Computed values

## intermetallic LaZnSn in P63/mmc, hexagonal
r2SCAN results
interband part of Im ε(ω) at a photon energy of 0.5 eV: 6.7
interband part of Im ε(ω) at a photon energy of 0.75 eV: 5.2
interband part of Im ε(ω) at a photon energy of 1 eV: 7.9
interband part of Im ε(ω) at a photon energy of 1.25 eV: 19
interband part of Im ε(ω) at a photon energy of 1.5 eV: 33
interband part of Im ε(ω) at a photon energy of 2 eV: 13